{"compound": "gaseous NbO(OMe)", "system": "name: methoxooxoniobium", "method": "ωB97M-V//ωB97X-D3(BJ)", "remark": "not checked against measurements; spin-contaminated", "vertical electron affinity (VEA) [eV]": 0.91}